{"compound": "BaPr2Mn2O7", "space_group": "#63", "method": "PBE+U", "atomic volume [Å^3/atom]": 13.7}
{"compound": "LaInO3", "space_group": "#167", "method": "HSEsol", "theoretical lowest direct band-gap energy E_dir [eV]": 4.427}